Simulation summary

La3BiPO (space group P21/m, monoclinic) was studied in r2SCAN+rVV10, where its stiffness matrix element C11 equals 84.5 GPa, its stiffness matrix element C12 equals 49.6 GPa, its stiffness matrix element C13 equals 26.3 GPa, its stiffness matrix element C22 equals 117 GPa, its stiffness matrix element C23 equals 23.8 GPa and its stiffness matrix element C33 equals 103 GPa.
Na2PtPaO6 (space group R-3, rhombohedral) was studied in r²SCAN, where its ΔH_f equals -2.1 eV per atom.
YbAmO4 (space group R-3m) was studied in r²SCAN, where its Yb-site μ_spin magnitude (incl. SOC) equals 0.85 Bohr magnetons, its Am-site μ_spin magnitude (incl. SOC) equals 3.93 Bohr magnetons, its O-site μ_spin magnitude (incl. SOC) equals 0.17 Bohr magnetons and its total spin moment (SOC included) equals 2.94 μB per formula unit.
CuPu3S6 (space group Cmc21, orthorhombic) was studied in r²SCAN, where its mean Bader effective charge Q_B of Cu equals 0.58 e, its mean Bader effective charge Q_B of Pu equals 1.93 e and its mean Bader effective charge Q_B of S equals -1.06 e.
Within r²SCAN, MgNb3S6 (space group P6322, hexagonal) is found to have a bulk modulus B of 75 GPa.
LaSc4Se6 (space group Cmcm, orthorhombic) was studied in r²SCAN, where its plasma frequency ω_p equals 2.72 eV, its RMS Fermi velocity equals 3.95 ×10⁵ m/s, its ρ_0 × λ equals 27.7 ×10⁻¹⁶ Ω m², its smallest intraband plasma frequency equals 0.88 eV, its maximum plasma frequency equals 3.30 eV and its product of bulk resistivity and mean free path (ρ_0λ) along the optimal axis equals 19.2 ×10⁻¹⁶ Ω m².
Within r²SCAN, Ga2(HPO3)3·4H2O (space group P21) is found to have a ratio of bulk modulus to shear modulus of 1.62, a longitudinal wave speed c_L of 4.60 km s⁻¹, a shear sound velocity of 2.67 km s⁻¹, an average sound velocity of 2.97 km s⁻¹, a characteristic Debye temperature Θ of 409 K and a κ_L,min of 1.2 W m⁻¹ K⁻¹.
C28H24CoN4O10 (space group P-1, triclinic) was studied in r2SCAN+rVV10, where its V_zz(Co) equals -11.7 ×10²¹ V/m², its cobalt electric field gradient (EFG) asymmetry parameter equals 0.88, its absolute value of the nuclear quadrupole coupling constant of cobalt equals 119 MHz and its highest nuclear quadrupole resonance frequency of cobalt equals 23.4 MHz.
Within r²SCAN, Ca3MgSi2O8 (space group P21/c, monoclinic) is found to have a conduction-band density-of-states effective mass of 0.49 m₀, an effective conduction band density of states (300 K) of 8.5e+18 cm⁻³, an energy separation to the next conduction band of 0.55 eV, a m_h of 7.8 m₀, a density of states effective mass of holes of 13 m₀ and a 300 K effective density of valence-band states N_V of 1.2e+21 cm⁻³.
Ho2CrS4 (space group Pca21, orthorhombic) was studied in r2SCAN shifted to the HSE06 gap (remark: 4f levels left out), where its calculated onset–gap separation (E_onset − E_gap) equals 0.30 eV, its direct absorption edge (α = 10 μm⁻¹) equals 1.82 eV, its linear absorption coefficient (direct transitions, 589 nm) equals 22 per μm and its ideal solar cell efficiency η (thickness L = 0.5 μm, direct absorption) equals 25.7 %.
Ta3VMn2 (space group P4/mmm, tetragonal) was studied in r²SCAN, where its plasma frequency ω_p equals 4.62 eV, its RMS Fermi velocity equals 4.82 ×10⁵ m/s, its ρ_0 × λ equals 11.6 ×10⁻¹⁶ Ω m², its smallest intraband plasma frequency equals 3.58 eV, its maximum plasma frequency equals 5.06 eV and its product of bulk resistivity and mean free path (ρ_0λ) along the optimal axis equals 9.85 ×10⁻¹⁶ Ω m².
Within r²SCAN, Ti10PdSb5 (space group I422, tetragonal) is found to have a Pd–Sb nearest-neighbor distance of 2.63 angstrom, a d_NN(Ti–Ti) of 2.63 angstrom and a Ti–Sb nearest-neighbor distance of 2.76 angstrom.
HgTe (space group P3221) was studied in r2SCAN + SOC, where its SOC-induced valence-band spin splitting equals 48 meV, its spin-splitting parameter α of the valence band equals 0.60 eV Å, its magnitude of the conduction-band spin splitting equals 3 meV and its spin-splitting strength α in the conduction band equals 0.24 eV Å.
Within r²SCAN, La2Ni3Zn (space group Fmmm) is found to have an imaginary part of the interband dielectric function at 3 eV of 14 and an imaginary part of the interband dielectric function at 5 eV of 4.4.
Within r2SCAN+rVV10, RbMgZnBr5 (space group C2/c, monoclinic) is found to have an energy separation between the two highest valence bands of 0.00 eV.
Within r2SCAN+rVV10, Sr3AuSn3Bi2 (space group P-62m) is found to have a real part ε_1 of the complex permittivity for 633 nm light of 3.2 and an imaginary permittivity ε″ at 633 nm of 16.